{"compound": "Si-I", "system": "(S_Si–Sb_Si) defect complex, charge 0, spin 1/2, about C3v symmetry", "method": "PBEsol on HSE06 geometries", "remark": "the cell is far too small for this state", "net spin on all the S atoms [electrons]": 0.03, "net spin on all the Sb atoms [electrons]": 0.01, "net spin on all the Si atoms [electrons]": 0.96}